DFT results

PBEsol gives a neutral Cd vacancy in Cd2OTe in I-42d (32-atom cell, from the pure elements) an E_f of 1.9 eV.
r2SCAN predicts that Nb-site Co (5-fold site) in gamma-Nb4N3 (1 in 20) has an energy of substitution of 2.1 eV.
r²SCAN+SOC gives a neutral Rh-on-Al antisite defect in Ca2Rh3Al in R-3m, #166 (24-atom cell) a density of electronic states g(E) within roughly 0.4 eV on either side of the Fermi level of 0.648 states/eV per atom.
MS1 gives a CsO3Br(11-20) slab in R3m, #160 (12.9 Å film) an ionization potential (IP) of 6.6 eV.
PBEsol predicts that a Sc4ZrN4(100) slab in I4/m, #87 (10.7 Å film) has a density of electronic states g(E) within roughly 0.2 eV on either side of the Fermi level of 0.397 states/eV per atom.
PBEsol predicts that the (110) surface of CsIF in I4/mmm (9.3 Å film) has an ionization potential (IP) of 5.2 eV.
r²SCAN+SOC predicts that TiCo2Al3 in P4/mmm, #123 has a density of electronic states g(E) within roughly 0.4 eV on either side of the Fermi level of 0.544 states/eV per atom.
r2SCAN predicts that a BaZn2AlSn(100) slab in I4mm, #107 (9.2 Å film) has an avg. NN distance rNN of 2.816 Å, a separation of the film's two opposite outermost atomic planes of 7.209 Å and a shortest interatomic contact of 2.567 Å.
HSE06 gives a substitutional Ti atom in Si-III (1 in 64) (remark: doubtful: the k-mesh, or the interpolation on it, may be too coarse) a calculated largest Eg near the Fermi energy of 0.354 eV and a calculated energy gap between occupied and unoccupied states of 0.354 eV. Experiment gives undoped Si (BC8, Ia-3) a band gap of 0.03 eV (direct).
BEEF-vdW predicts that W substituting for V in MgVO3 in Cmcm (1 in 8) (remark: doubtful: it includes the strain energy of another functional's geometry) has an energy of substitution of 3.2 eV.
rev-vdW-DF2 gives a neutral Se-on-S antisite defect in Y4N2S2Se in C2/m, #12 (27-atom cell) a calculated largest Eg near the Fermi energy of 1.386 eV and a calculated energy gap between occupied and unoccupied states of 1.386 eV.
HSEsol gives Al-site Cr in B2 RuAl (1 in 16) a density of electronic states g(E) within roughly 0.4 eV on either side of the Fermi level of 0.520 states/eV per atom.
LDA gives an IrRhCoAl3(110) slab in P4mm, #99 (6.2 Å film) (remark: doubtful) a vacuum work function of 5.0 eV.
r2SCAN gives K2AuCoO4 in Amm2, #38 (remark: doubtful) a mh* (harmonic average over directions) of 3.786 mₑ.
PBEsol gives the (110) surface of InGaAlP3 in Cmc21 (11.6 Å film) an ionization potential (IP) of 5.4 eV.
BLYP gives a MoGeO2(11-20) slab in R-3m, #166 (4.2 Å film) a vacuum work function of 3.4 eV.
PBEsol gives S-site N (site 1 of 6) in MgCd2S3 in P3m1, #156 (1 in 18) an energy of substitution of 3.6 eV.
HSE06+D3 predicts that TiSe3 in P2_1/m, #11 has a calculated band gap Eg of 0.5 eV.
LDA predicts that YCuSi in P6_3/mmc, #194 has a density of electronic states g(E) within roughly 0.4 eV on either side of the Fermi level of 0.474 states/eV per atom.
LDA predicts that a MgZn2S3(010) slab in Imm2, #44 (5.8 Å film) (remark: doubtful: the result may owe much to the strain of another method's geometry) has an electron affinity χ of 4.1 eV.
HSEsol predicts that the (100) surface of Fe4Pd4Ni in I4/mmm (8.0 Å film) has a vacuum work function of 4.1 eV.
PBEsol gives a LaScAl2O6(100) slab in Imm2, #44 (5.3 Å film) (remark: doubtful: the cells may differ in a second way, such as a distortion that only some of them made, so their differences needn't come from the stated change) an electron affinity χ of 1.8 eV.
AM05 gives Ba substituting for Ca (site 3 of 5) in SrCa11 in P4/mmm (1 in 22) (remark: doubtful: it includes the strain energy of another functional's geometry) an energy of substitution of 0.3 eV.
r2SCAN predicts that Ag substituting for Au (site 4 of 4) in Au9CuIn2 in P4/mmm (1 in 18) has a cell length a of 4.127 Å, a unit-cell parameter c of 12.42 Å, a mean dopant–neighbour distance over the 12 closest atoms of 2.903 Å and a relative change in volume per atom of -0.017 %.